Calculated properties

crystal, space group, system, functional, remark, result
Au3Ag4, Immm, "(010) surface, 4.1 Å film", DFT-HSE06, doubtful, vacuum work function 4.61 eV
Sc5GeSe2S3, C2/m, -, HSE12s, -, average DOS within approximately ±0.4 eV of the Fermi level 0.189 states/eV per atom; formation energy referenced to the C2/m phases of Sc5GeSe5 and Sc5GeS5 13.19 meV/atom
ordered TaNiGe0.5Si0.5, "Pmc21, no. 26", "arsenic substitutional on silicon, substituted fraction x = 1/4", r2SCAN+SOC, doubtful: it includes the strain energy of another functional's geometry, substitution energy 0.64 eV
Rh3Pt, P63/mmc, "neutral Rh-on-Pt antisite, 24-atom cell, Pt-rich", DFT-r2SCAN, -, defect formation enthalpy ΔHf -0.04 eV
ordered Mg0.125Zn0.875O, "I-42m, no. 121", "neutral interstitial lithium, 32-atom simulation cell, with respect to the elemental phases", SevenNet-l3i5 (machine-learned potential), -, defect formation enthalpy ΔHf -0.62 eV
IST (In3SbTe2), "Immm, no. 71", "(100) surface plane, t_film = 8.6 Å", DFT-PBEsol, -, vacuum work function 4.47 eV
Ir1 O6 Sr4, "R-3c, no. 167", -, PBEsol+SOC, -, maximum local spin moment 0.358 μB; magnitude of the largest atomic orbital magnetic moment 0.307 μB
Hf1 Si6 Ta1 V1, "P2, no. 3", "scandium substitutional on tantalum, substituted fraction x = 1/4", vdW-DF2, doubtful: it includes the strain energy of another functional's geometry, substitution energy 0.19 eV